[mBEEF] americium oxychloride in P4/nmm, +2.25% uniaxial strain along [110], other dimensions held (remark: doubtful): density of electronic states g(E) within roughly 0.2 eV on either side of the Fermi level = 1.465 states/eV per atom, spin polarization near the Fermi level = 100 %